Calculated properties

NaY2Al3Hf2O12 (I41/acd) / PBEsol, at the ground state's structure / predicted Ce³⁺ 5d level position below the host CBM 0.71 eV
Be1 C1 N2 Si2 (Cmc21), vanadium substituting for Be / r²SCAN, against HSE06's band edges / donor energy level below the bottom of the conduction band 0.99 eV / acceptor level position above Ev 3.81 eV / energy depth of the deepest V-related level 0.99 eV
MoSi (P4/nmm) / r2SCAN / signed spin polarisation of the current (majority +, minority −) 0.00 % / minimum directional plasma frequency 3.46 eV / intraband plasma frequency maximised over crystal directions 4.00 eV / resistivity–mean free path product 18.3 10⁻¹⁶ Ω m² / ρλ figure of merit along the optimum axis 16.9 10⁻¹⁶ Ω m² / ρλ along the worst axis 21.9 10⁻¹⁶ Ω m²
As2 Mg3 O8 (P21/c) / r2SCAN / shear modulus G 39 GPa / Young's modulus 100 GPa